Q: What does HSE12 give for the (010) surface of ordered Mg₀.₂Zn₀.₈Se₀.₈Te₀.₂ (space group Imm2) (4.1 Å film)?
A: The ionization potential (IP) is 6.21 eV.

Task: estimate the SG4 result for the (001) surface of Nb₂W₂Mo₃ (space group C2/m) (21.1 Å film).
Answer: WF 3.72 eV

Task: estimate the SevenNet-0 (machine-learned potential) result for SnSi7Ge8 (space group P3m1).
Answer: formation energy per atom 0.01 eV per atom

Q: What does PBEsol give for a neutral platinum-site vacancy in ordered PtS₀.₅Se₀.₅ (space group P4̄m2) (32-atom cell, from the pure elements)?
A: The defect formation enthalpy ΔH_f is 1.58 eV.

Task: estimate the PBEsol result for a neutral hafnium-site vacancy (site 1 of 2) in Hf₃Zr₂CN₄ (space group C2/m) (30-atom cell).
Answer: average outward relaxation of the first-neighbor shell around the defect 0.113 Å and largest displacement of a host atom 0.126 Å

Task: estimate the r2SCAN result for the (112̄0) surface of AcGaF₆ (space group R3̄m) (10.7 Å film).
Answer: theoretical VBM–CBM gap 7.05 eV

Q: What does r2SCAN+rVV10 give for the (100) surface of Ti₄Mo (space group I4/m) (10.7 Å film)?
A: The specific surface energy is 2.67 J/m2.

Task: estimate the LDA result for a substitutional nickel impurity at the rhodium site in CaAgRhH₆ (space group F4̄3m) (1 in 4) (remark: doubtful: it includes the strain energy of another functional's geometry).
Answer: substitutional energy 1.69 eV